cubic MgTi2Tc (Fm-3m, #225); r²SCAN; bulk modulus K: 140 GPa
RbY(SeO3)Cl2 (P-1); r²SCAN; magnetization M: 0.00 μ_B/atom
hexagonal LiBaSb (P63/mmc, #194); r2SCANh; computed direct band gap: 1.67 eV; density: 4.58 g cm⁻³; energy above the lowest-energy combination of other phases: -68 meV atom⁻¹
monoclinic KBS2O8 (C2, #5); r²SCAN; ΔE_f: -1.75 eV atom⁻¹